Within HISS, near-interfacial O_i defect in an a-HfO$_{2}$/a-In$_{2}$O$_{3}$ stack (1.0 Å into the amorphous In2O3 from interface 1, bonded to 1 Hf + 2 In at charge +2, bonded to 2 Hf + 2 In at charge -2) (remark: one site in one model; a metastable level in HSE06; the defect moves or rebonds away from this site; not converged with the cell's size; the same calculation in HSE06 missed its lab check) is found to have a (+1/0) charge transition level above the a-In$_{2}$O$_{3}$ VBM of 1.10 eV.